DFT results

HSE06 predicts that Mg2PtPd [No. 65] (remark: without LO-TO splitting) has a highest Γ-point phonon frequency of 317 cm-1.
HSE06 gives ordered LiBa0.5Ca0.5Sb [No. 164] a calculated E_gap of 0.9 eV.
PBEsol predicts that Ti3Mn2Fe [No. 123] has a density of electronic states g(E) within roughly 0.4 eV on either side of the Fermi level of 0.912 states/eV per atom, a spin polarisation near the Fermi level of -27.97 % and a largest single-site spin moment (m_max) of 0.700 Bohr magnetons.
PBEsol gives TaNiGa [No. 107] a lowest zone-center optical phonon frequency (negative if imaginary) of 140.5 cm-1, a basal-plane ρ_e-ph at 300 K of 16.88 μΩ cm, a ρ_ph(300 K) along c of 13.41 μΩ cm, an electron-phonon coupling constant λ of 0.336 and an electron mean free path (EMFP) at 300 K of 8.488 nm.
GAM gives ordered Mg0.25Hg0.25Zn0.25Cd0.25Te [No. 8] ((010)-plane biaxial strain: -3%) a volume per atom of 35 Å3/atom.
HSE06 predicts that Hf2CuAl [No. 38] has a ΔE_f of -0.2 eV/atom.
SevenNet-l3i5 (machine-learned potential) predicts that CdIn2GeSbAs3 [Cm] (-0.75% uniaxial strain along [010]) has a volume per atom of 30 Å3/atom.
HSE06 gives ordered CaZnGe0.5Sn0.5 [No. 187] a bulk modulus of 48 GPa.
LDA gives W2MoS5Se [No. 8] (remark: doubtful: it includes the strain energy of another functional's geometry) a ΔE_f of -1.0 eV/atom.
r2SCAN predicts that TaNb3CN3 [P3m1] (remark: doubtful: it includes the strain energy of another functional's geometry) has a ΔE_f of -0.7 eV/atom.
PBEsol gives Na4BaP2 [No. 166] an electron band mass of 0.13 m0.
HSE06 gives Y2Se3 [No. 15] a calculated E_gap of 2.1 eV.
LDA gives ordered Mg0.5Cd0.5GeBi2 [No. 82] a volume per atom of 33 Å3/atom.
PBEsol predicts that ordered Ga0.2In0.8P0.4As0.6 [No. 44] ((001)-plane biaxial strain: +3%) (remark: without LO-TO splitting) has a highest Γ-point phonon frequency of 303 cm-1.
BLYP gives MgNb2Si2 [P4/mbm] (on the lattice of MgMo2Si2) a density of electronic states g(E) within roughly 0.2 eV on either side of the Fermi level of 0.700 states/eV per atom.
optB86b-vdW gives Zr2HfNbSe8 [C2/m] (+2% biaxial strain in the (100) plane) a density of electronic states g(E) within roughly 0.4 eV on either side of the Fermi level of 0.372 states/eV per atom.
PBEsol gives LaRhSi [P4/nmm] (on the lattice of CaRhSi) a nearest-neighbor distance averaged over all atoms of 2.632 Å and an average nearest-neighbor distance at the 14-coordinate La site of 3.297 Å.
r2SCAN+D3(BJ) predicts that SiN2 [Pa-3] (+1.5% uniaxial strain along [110], other dimensions held) has a strain energy of 4.335 meV/atom and a longitudinal stress in uniaxial tension (+) or compression (−) of 12.60 GPa.
r2SCAN predicts that Cd2GeSe4 [I-42m] has a static relative permittivity of 10.
PBEsol gives CeSnO4 [No. 129] ((2,2) superlattice) a volume per atom of 12 Å3/atom.
PBEsol gives LiCo6P4 [No. 187] an intrinsic resistivity at 300 K of 50 μΩ cm.
r2SCAN gives TiPt2Ni [I-4m2] a crystal density of 14.74 g cm⁻³, a nearest-neighbor distance averaged over all atoms of 2.665 Å, a lattice constant a of 3.769 Å, a lattice parameter c of 7.877 Å and an average nearest-neighbor distance at the 12-coordinate Ti site of 2.706 Å.
MACE-MPA-0+D3(BJ) (machine-learned potential) gives Sc3AlGeO8 [No. 8] (remark: without LO-TO splitting) a highest Γ-point phonon frequency of 724 cm-1.
PBEsol predicts that AlInSi2O7 [No. 5] has a ΔE_f of -2.6 eV/atom.